Calculated properties

Within DD-PBE0 on HSE06 geometries, a vacancy of O in hexagonal La2O3 (space group P-3m1) (charge +1, spin 1/2, on the O site with 6 La at a mean 2.73 Å, about D3d symmetry, nucleus: La with 6 O at 2.30 to 2.72 Å, with the most spin, mean of 6 alike) (remark: the isotropic part lacks core polarization) is found to have an isotropic ¹³⁹La hyperfine coupling a of 124 MHz and an axial ¹³⁹La hyperfine coupling b (A∥ = a + 2b) of 21.6 MHz.